First-principles data

Q: What does r²SCAN+rVV10//rev-vdW-DF2 give for the reaction HCHO* → CH2* + O* on Ru(10-15) (remark: the same calculation in rev-vdW-DF2 missed its lab check)?
A: The energy barrier for the surface reaction from the adsorbed initial state is 0.78 eV and the transition-state energy relative to the gas-phase reactant is -1.28 eV.

Q: What does r²SCAN+rVV10//rev-vdW-DF2 give for the reaction MoCpCl2* → MoCpCl* + Cl* on Mo(110) (remark: the same calculation in rev-vdW-DF2 missed its lab check; the saddle has no imaginary mode on a rigid slab; the saddle is mainly another motion than the bond's breaking)?
A: The energy barrier for the surface reaction from the adsorbed initial state is 0.24 eV.

Q: What does r²SCAN+rVV10//rev-vdW-DF2 give for the reaction Rh(MeCp)* → Rh(cyclo[C(CH2)CHCHCHCH])* + H* on Rh(211) (remark: the same calculation in rev-vdW-DF2 missed its lab check; the slab's lower magnetic state isn't used)?
A: The energy barrier for the surface reaction from the adsorbed initial state is 0.57 eV.

Q: What does optB88-vdW//rev-vdW-DF2 give for conversion of the ring species cyclo[CH(O)CH2CH2CHCHCH2CH2CH]* to cyclo[CCH2CH2CHCH(O)CH2CH2CH]* with release of H* onto Ir(211) (remark: the same calculation in rev-vdW-DF2 missed its lab check)?
A: The energy barrier for the surface reaction from the adsorbed initial state is 0.17 eV.

Q: What does r²SCAN+rVV10//rev-vdW-DF2 give for the reaction Ni(CH3CH(CH2)CH3)(tmeda)Cl* → Ni(tmeda)Cl* + CH3CH(CH2)CH3* on Al/Ni-terminated NiAl(110) (tmeda: tetramethylethylenediamine) (remark: the same calculation in rev-vdW-DF2 missed its lab check)?
A: The energy barrier for the surface reaction from the adsorbed initial state is 0.92 eV.

Task: estimate the r²SCAN+rVV10//rev-vdW-DF2 result for H loss from (CH3)3CNH2* to give (CH3)3CNH* and H* on the Si-terminated (10-11) facet of hexagonal-phase MoSi2 (remark: the same calculation in rev-vdW-DF2 missed its lab check).
Answer: energy barrier for the surface reaction from the adsorbed initial state 0.77 eV and transition-state energy relative to the gas-phase reactant -0.60 eV